Crystal; Symmetry; Case; Method; Remark; Result
GaN3Sc2; Imm2, orthorhombic; -; SOGGA11; -; electron band mass 0.78 m_e
La5SnZn2; I4/mcm, tetragonal; In substitutional on Zn (InZn), substitution level 1/8; PBEsol; -; density of states N(E) averaged over approximately E_F ± 0.4 eV 1.236 states/eV per atom
Ba2CuWO6; I4/mmm; -; r2SCAN+rVV10; -; largest on-site spin moment 0.714 μ_B
CoPS; Pmn2_1, orthorhombic; neutral P monovacancy (VP), supercell size: 24 atoms, reference: pure elements; MACE-MPA-0 (machine-learned potential); -; defect formation enthalpy ΔH_f 2.49 eV
Cu2LaO4S2Sb2; I4/mmm, tetragonal; neutral Sb monovacancy (VSb), 44-atom host supercell; HSE06+D3(BJ); -; density of states N(E) averaged over approximately E_F ± 0.4 eV 0.287 states/eV per atom
KTaO3; R-3; (11-20) surface, 10.9 Å film; HSE06; -; "average nearest-neighbour interatomic distance 2.060 Å; z_max − z_min of the slab's atomic positions 10.60 Å; minimum interatomic distance 1.784 Å"
CuIn5Pd6; C2/m, monoclinic; neutral In monovacancy (VIn) (site 2 of 3), 24-atom host supercell; PBEsol; -; density of states N(E) averaged over approximately E_F ± 0.4 eV 0.390 states/eV per atom
Pd2PrSi2; I4/mmm, tetragonal; -; GAM; not the ground state; "density of states N(E) averaged over approximately E_F ± 0.2 eV 2.389 states/eV per atom; spin polarisation near the Fermi level 71.73 %; largest on-site spin moment 2.171 μ_B"